Computed values

DFT-PBE predicts that monoclinic Hf₂NbNiSi₄ (Pm) has a formation energy of -0.5 eV/atom.